Ti4Zn2In5 in P2/m
functional: r2SCAN
interband part of Im ε(ω) at a photon energy of 3 eV: 12
interband part of Im ε(ω) at a photon energy of 5 eV: 14

tetragonal HfZr₂Ru₃ intermetallic in P4/mmm
functional: r2SCAN
interband part of Im ε(ω) at a photon energy of 0.5 eV: 24
interband part of Im ε(ω) at a photon energy of 0.75 eV: 39
interband part of Im ε(ω) at a photon energy of 1 eV: 27
interband part of Im ε(ω) at a photon energy of 1.25 eV: 25
interband part of Im ε(ω) at a photon energy of 1.5 eV: 24
interband part of Im ε(ω) at a photon energy of 2 eV: 23

tetragonal europium tantalum nitride (Eu₃Ta₂N₆) in I4/mmm
functional: r2SCAN
interband part of Im ε(ω) at a photon energy of 0.5 eV: 14
interband part of Im ε(ω) at a photon energy of 0.75 eV: 3.0
interband part of Im ε(ω) at a photon energy of 1 eV: 3.3
interband part of Im ε(ω) at a photon energy of 1.25 eV: 2.5
interband part of Im ε(ω) at a photon energy of 1.5 eV: 3.7
interband part of Im ε(ω) at a photon energy of 2 eV: 3.6

orthorhombic HfNbMo₁₄ intermetallic in Cmmm
functional: r2SCAN
interband part of Im ε(ω) at a photon energy of 3 eV: 23
interband part of Im ε(ω) at a photon energy of 5 eV: 17